With PBE0, we obtain for cubic ordered Ba<sub>0.25</sub>Sr<sub>0.75</sub>O (space group Pm-3m, no. 221) a calculated width of the largest electronic gap close to E<sub>F</sub> of 4.665 eV and a calculated ε(lowest unoccupied) − ε(highest occupied) of 4.665 eV.
Calculations on a neutral vacant Al site (site 1 of 3) in tetragonal Al<sub>4</sub>Zn<sub>3</sub>Sr<sub>2</sub>Si (space group P-4m2, no. 115) (30-atom supercell, elemental reference states) with r2SCAN yield an energy of formation of 1.78 eV.
With r2SCAN, we obtain for a (001)-oriented surface of monoclinic MoYN<sub>3</sub> (space group C2/c, no. 15) (slab thickness = 11.5 Å) a calculated E<sub>gap</sub> of 1.74 eV.
With r2SCAN+D4+SOC, we obtain for neutral P on the S site in trigonal La<sub>3</sub>P<sub>2</sub>S (space group P-3m1, no. 164) (54-atom supercell, elemental reference states) (remark: doubtful: it includes the strain energy of another functional's geometry) an energy of formation of 1.45 eV.
Calculations on a (010)-oriented surface of monoclinic CdGePAs (space group Cc, no. 9) (slab thickness = 12.4 Å) with HSEsol yield an ionization potential (IP) of 5.61 eV.
Calculations on a (010)-oriented surface of monoclinic Sn<sub>2</sub>CaRb<sub>2</sub>Se<sub>4</sub> (space group C2/m, no. 12) (slab thickness = 6.2 Å) with HSE12 (remark: doubtful: the cell's symmetry or starting geometry may have kept it from a lower structure) yield a calculated smallest direct gap of 2.569 eV.
Calculations on neutral Zr on the Au site (next to 5 Au and 5 Zr) in tetragonal Au<sub>3</sub>PdZr<sub>2</sub> (space group P4mm, no. 99) (24-atom supercell, elemental reference states) with r2SCAN-L (remark: doubtful: it includes the strain energy of another functional's geometry) yield an energy of formation of 2.07 eV.
Calculations on tetragonal Ga<sub>2</sub>Ni<sub>2</sub>Ca (space group P4/nmm, no. 129) with mBEEF (remark: doubtful: it includes the strain energy of another functional's geometry) yield a ΔH<sub>f</sub> of -0.50 eV per atom.
Calculations on a neutral Si interstitial in rhombohedral CoLa<sub>2</sub>Si (space group R3m, no. 160) (28-atom supercell, elemental reference states) with r2SCAN yield an energy of formation of -0.91 eV.
Calculations on neutral Hf on the Cu site (11-fold site) in hexagonal Al<sub>2</sub>Cu<sub>4</sub>HfSr (space group P-6m2, no. 187) (32-atom supercell, elemental reference states) with PBEsol yield an energy of formation of 1.82 eV.
With LDA, we obtain for vanadium on the Mo site (next to 6 Mo and 2 Nb) in orthorhombic Mo<sub>8</sub>W<sub>3</sub>Nb (space group Cmmm, no. 65) (12.5% V substitution) an electronic density of states near the Fermi level (within about 0.4 eV) of 0.540 states/eV per atom.
With r2SCAN+rVV10, we obtain for Fe on the Ga site in β-gallium monosulfide (space group P6<sub>3</sub>/mmc, no. 194) (substituted fraction x = 1/16) a calculated width of the largest electronic gap close to E<sub>F</sub> of 0.694 eV and a calculated ε(lowest unoccupied) − ε(highest occupied) of 0.234 eV. In the lab, undoped GaS (P63/mmc) shows a band gap of 2.5 eV.
Calculations on a freestanding sheet of InAuTe<sub>2</sub> with r2SCAN yield a calculated width of the largest electronic gap close to E<sub>F</sub> of 1.949 eV and a calculated ε(lowest unoccupied) − ε(highest occupied) of 1.949 eV.
Calculations on a neutral vacant Ni site in hexagonal caesium nickel bromide (CsNiBr<sub>3</sub>) (space group P6<sub>3</sub>/mmc, no. 194) (30-site supercell) with LDA yield a total spin magnetic moment of the cell of 8 μB and a maximum atom-resolved spin moment of 1.247 μB.
With PBEsol, we obtain for a neutral vacant Cu site in trigonal Fe<sub>2</sub>Cu<sub>2</sub>Sr<sub>3</sub>As<sub>4</sub> (space group P-3m1, no. 164) (33-atom supercell, elemental reference states) an energy of formation of 0.54 eV.
With PET-OMat-S (machine-learned potential), we obtain for a neutral vacant N site (site 4 of 4) in trigonal ordered Al<sub>0.75</sub>Ga<sub>0.25</sub>N (space group P3m1, no. 156) (32-atom supercell, elemental reference states) an energy of formation of 4.66 eV.